DFT results

* Ga$_{5}$InSe$_{5}$S in Cm: r2SCAN+D3(BJ) lattice constant a 16.22 Å, lattice constant b 3.772 Å, lattice constant c 11.86 Å, density 4.975 g/cm³, mean distance to the nearest neighbour 2.434 Å, β of the conventional cell 125.0 °
* SnZnCu$_{2}$S$_{4}$ in I$\bar{4}$2m, Hf atom occupying a Zn lattice site ($\mathrm{Hf_{Zn}}$), 1 in 4: PET-OMAD-S (machine-learned potential) substitution energy -0.56 eV
* NiRu$_{2}$B$_{2}$ in P4/mbm: SG4 density of states within about 0.4 eV of the Fermi level 0.650 states/eV per atom
* CuCo$_{5}$Ti$_{2}$ in I4/mmm: DFT-PBEsol formation energy -0.26 eV per atom
* Ga$_{2}$Mn$_{2}$Sc$_{2}$C(010) slab in C2/m, 4.9 Å film: DFT-r2SCAN (remark: doubtful: the reference from which the result counts may be unsound) surface energy 1.58 J/m²
* Na$_{2}$CsH$_{2}$F(010) slab in Immm, 11.5 Å film: r2SCAN+rVV10 surface energy 0.31 J/m²
* Hf$_{3}$S$_{2}$SeTe$_{3}$, neutral Se vacancy ($\mathrm{V_{Se}}$) in a sheet, 36-atom cell: DFT-PBEsol theoretical gap between filled and empty levels 0.000 eV
* HgCu$_{2}$SiS$_{2}$Se$_{2}$ in C2, neutral Si on the Cu site ($\mathrm{Si_{Cu}}$), 32-atom cell, from the pure elements: PET-MAD-S 1.6+D3(BJ) (machine-learned potential) formation energy 2.23 eV
* Rh$_{6}$MnTa in P4/mmm: DFT-r2SCAN magnetic moment 0.46 μB per atom
* RuSe$_{2}$(001) slab in Pa$\bar{3}$, 12.0 Å film: AM05 theoretical band gap 0.61 eV; vs lab value: bulk RuSe2 (Pa-3): band gap 0.9 eV
* Ti$_{3}$Si$_{4}$C$_{7}$ in R3m: DFT-PBEsol bulk modulus 195 GPa
* CaNiCN, (100) film, about 9 Å thick (on the ordered crystal's own axes): DFT-HSE06 density of states within about 0.2 eV of the Fermi level 0.307 states/eV per atom
* WGeAs(010) slab in C2/m, 9.8 Å film: DFT-PBEsol theoretical band gap 0.00 eV
* AgCu4Zn5 in P4/mmm, (110) surface, 8.1 Å film: DFT (LDA) (remark: doubtful) density of states within about 0.2 eV of the Fermi level 0.263 states/eV per atom
* Sn$_{2}$Na$_{3}$F$_{6}$Cl in R$\bar{3}$c, Ca atom occupying a Na lattice site ($\mathrm{Ca_{Na}}$) (site 2 of 2), 1 in 6: SevenNet-l3i5 (machine-learned potential) substitution energy -1.74 eV
* Hf5Zn in Cmmm, (010) surface, 6.5 Å film: r2SCAN+SOC (remark: doubtful: it includes the strain energy of another functional's geometry) surface energy 2.21 J/m²
* Al$_{2}$ZrSc$_{9}$ in P4/mmm, Ga atom occupying an Al lattice site ($\mathrm{Ga_{Al}}$), 1 in 4: r2SCAN+SOC density of states within about 0.4 eV of the Fermi level 1.250 states/eV per atom
* Mn2Pt5Zn in Pbam, (100) surface, 13.6 Å film: DFT-PBEsol magnetic moment 1.07 μB per atom
* Co$_{6}$Fe$_{3}$Y$_{2}$Lu in R$\bar{3}$m: SevenNet-0 (machine-learned potential) (remark: doubtful: the cell and its end members may not have kept one structure) energy of mixing from LuY2Fe9 and LuY2Co9 in the R-3m structure -27.31 meV/atom
* A15 PtNb$_{3}$, Al atom occupying a Pt lattice site ($\mathrm{Al_{Pt}}$), 1 in 8: DFT-r2SCAN density of states within about 0.4 eV of the Fermi level 0.921 states/eV per atom
* CoOsBaO$_{6}$ in P312, neutral H interstitial ($\mathrm{H_{i}}$), 27-atom cell: HISS theoretical widest gap near the Fermi level 1.892 eV, theoretical gap between filled and empty levels 1.892 eV, net spin moment of the cell 4 μB, largest spin moment on one atom 1.043 μB
* FePt4Pd in P4/mmm: DFT-r2SCAN (remark: doubtful) elastic constant C44 82.00 GPa, Poisson's ratio (Hill average) 0.357, longitudinal speed of sound in a polycrystal 4.353 km/s, transverse speed of sound in a polycrystal 2.052 km/s, elastic Debye temperature 280.1 K
* Nb$_{2}$HfCN$_{2}$(110) slab in I4mm, 6.7 Å film: r2SCAN+SOC work function 2.80 eV
* FeRaLiF$_{6}$(11$\bar{2}$0) slab in P312, 10.6 Å film: DFT-r2SCAN electron affinity 5.06 eV
* Ni$_{4}$Mo$_{3}$Ta$_{3}$Ru$_{6}$ in Fmm2: DFT-PBEsol volume 13.8 Å³ per atom
* CdCu$_{2}$GeS$_{2}$Te$_{2}$ in Fmm2, neutral Ge on the Te site ($\mathrm{Ge_{Te}}$), 32-atom cell: DFT-HSE06 theoretical widest gap near the Fermi level 0.554 eV, theoretical gap between filled and empty levels 0.554 eV
* ordered Ta$_{1.5}$Nb$_{0.5}$VC$_{3}$ in P4mm, Ti atom occupying a vanadium lattice site ($\mathrm{Ti_{V}}$) (site 1 of 2), 1 in 8: DFT-HSE06 density of states within about 0.4 eV of the Fermi level 0.292 states/eV per atom
* La3Fe2B2N3 in I4/mmm: DFT-r2SCAN volume 14.4 Å³ per atom
* Zn$_{2}$MoTiZr$_{2}$ in Cmmm: DFT-r2SCAN density 7.232 g/cm³, mean distance to the nearest neighbour 2.737 Å, lattice constant a 4.576 Å, lattice constant b 13.57 Å, lattice constant c 3.380 Å, mean distance from Ti to its 14 nearest neighbours 2.973 Å
* NiSrO$_{3}$(10$\bar{1}$0) slab in P6$_{3}$mc, 13.9 Å film: LDA+U (remark: doubtful: it includes the strain energy of another functional's geometry) surface energy 0.91 J/m²
* AuAg4In7 in Amm2, neutral In vacancy (6-fold site), 24-atom cell: DFT-r2SCAN mean outward shift of the defect site's first shell of neighbours -0.006 Å, largest shift of a host atom 0.213 Å
* PdLa$_{2}$As(001) slab in Cmcm, 6.5 Å film: DFT-r2SCAN work function 2.92 eV